{"formula": "zincblende aluminum antimonide", "case": "Au_{Al} defect, 1-in-27 replacement", "xc": "r²SCAN", "lattice constant a [Å]": 6.178, "mean distance from the doped site to its 4 nearest neighbours [Å]": 2.690, "change in volume per atom [%]": 0.033}
{"formula": "YPSe", "sg": "Cm", "case": "S_{P} defect (site 1 of 2), 1-in-10 replacement", "xc": "r²SCAN", "lattice constant a [Å]": 5.542, "lattice constant b [Å]": 17.28, "lattice constant c [Å]": 3.852, "mean distance from the doped site to its 2 nearest neighbours [Å]": 2.517, "change in volume per atom [%]": 1.761}
{"formula": "ZrNbCo4", "sg": "F-43m", "case": "Sc_{Zr} defect, 1-in-4 replacement", "xc": "r²SCAN", "density of states within about 0.4 eV of the Fermi level [states/eV per atom]": 1.101, "spin polarisation near the Fermi level [%]": 4.65, "net spin moment of the cell [μB]": 20.2, "largest spin moment on one atom [μB]": 1.477}
{"formula": "TaSn2PtSe8", "sg": "P3m1", "case": "P_{Se} defect (site 5 of 8), 1-in-32 replacement", "xc": "rVV10", "substitution energy [eV]": 0.66}
{"formula": "Ir3Zn7(100)", "sg": "C2/m", "case": "film thickness 20.0 Å", "xc": "r²SCAN", "surface energy [J/m2]": 1.83}
{"formula": "Ca2ScBiO6", "sg": "P21/c", "case": "As_{Bi} defect, 1-in-4 replacement", "xc": "PBEsol", "calculated widest gap near the Fermi level [eV]": 2.012, "calculated gap between filled and empty levels [eV]": 2.012}
{"formula": "FrNa2Bi", "sg": "Pmmn", "xc": "PBEsol", "density of states within about 0.2 eV of the Fermi level [states/eV per atom]": 0.174, "shear modulus (Hill average) [GPa]": 5.91, "Young's modulus (Hill average) [GPa]": 15.14, "Poisson's ratio (Hill average)": 0.281, "longitudinal speed of sound in a polycrystal [km/s]": 1.997, "transverse speed of sound in a polycrystal [km/s]": 1.101}
{"formula": "Cs3Ag2Cl3IBr", "sg": "I-4m2", "xc": "PBEsol", "energy of formation [eV/atom]": -1.33}
{"formula": "Ta2WC3(001)", "sg": "I4/mmm", "case": "film thickness 13.2 Å", "xc": "TM", "work function [eV]": 3.84}
{"formula": "PdAu5InSb", "sg": "Amm2", "xc": "HSE06", "volume [Å³/atom]": 18.4}
{"formula": "Ti4InSbN2(11-20)", "sg": "P-6m2", "case": "film thickness 7.9 Å", "xc": "PBEsol", "work function [eV]": 3.74}
{"formula": "KLiBr2", "sg": "Cmcm", "case": "neutral V_{Li} defect, 32-atom supercell", "xc": "PBEsol", "remark": "doubtful", "net spin moment of the cell [μB]": 0.500, "largest spin moment on one atom [μB]": 0.088}
{"formula": "Rh4CoNi5(100)", "sg": "C2/m", "case": "film thickness 6.4 Å", "xc": "r2SCAN+rVV10", "density of states within about 0.2 eV of the Fermi level [states/eV per atom]": 0.917, "spin polarisation near the Fermi level [%]": -62.37, "largest spin moment on one atom [μB]": 2.223}
{"formula": "TiMo(100)", "sg": "Pmmn", "case": "film thickness 4.4 Å", "xc": "PBEsol", "surface energy [J/m2]": 2.45}
{"formula": "CoNi3Al3", "sg": "Imm2", "case": "(100) surface, 6.6 Å film", "xc": "HSE06", "remark": "doubtful: the cells may be in different spin or electronic states, so their differences needn't come from the stated change", "work function [eV]": 4.10}
{"formula": "PtPd2Te4Se2", "sg": "Cm", "case": "Cl_{Se} defect (next to 3 Pd), 1-in-6 replacement", "xc": "TM", "remark": "doubtful: the average over energy may be far from the value at the Fermi level itself, and can even change the other way", "density of states within about 0.4 eV of the Fermi level [states/eV per atom]": 0.404}
{"formula": "Ta4NbMo5", "sg": "P4/mmm", "case": "(110) surface, 9.0 Å film", "xc": "HSEsol", "remark": "doubtful: it includes the strain energy of another functional's geometry", "surface energy [J/m2]": 3.14}
{"formula": "Ta2PdSe6", "sg": "C2/m", "case": "Bi_{Se} defect (site 2 of 3), 1-in-18 replacement", "xc": "rVV10", "density of states within about 0.4 eV of the Fermi level [states/eV per atom]": 0.311}
{"formula": "InSnBr3", "sg": "R3c", "case": "Pb_{In} defect, 1-in-6 replacement", "xc": "r²SCAN", "remark": "doubtful: it includes the strain energy of another functional's geometry", "substitution energy [eV]": 1.16}
{"formula": "HfZrZn4", "sg": "F-43m", "case": "Ga_{Zn} defect, 1-in-16 replacement", "xc": "OFR2", "remark": "doubtful: it includes the strain energy of another functional's geometry", "substitution energy [eV]": -0.54}
{"formula": "Sc3CoZn2(110)", "sg": "P4/mmm", "case": "film thickness 4.5 Å", "xc": "BEEF-vdW", "remark": "doubtful: it includes the strain energy of another functional's geometry", "surface energy [J/m2]": 1.33}
{"formula": "MgPbSn4Se6", "sg": "P2/m", "case": "neutral Sn vacancy (site 2 of 2), 24-atom cell, from the pure elements", "xc": "MS-B86bl", "defect formation energy [eV]": 0.45}
{"formula": "scandium bromide", "case": "Se_{Br} defect in a sheet, Se doping level: 4.17%", "xc": "r2SCAN+D3(BJ)-ATM", "calculated gap between filled and empty levels [eV]": 1.185}
{"formula": "AuCu2Zn", "sg": "Pmm2", "case": "Ag_{Zn} defect, 1-in-8 replacement", "xc": "HSE06", "substitution energy [eV]": 0.51}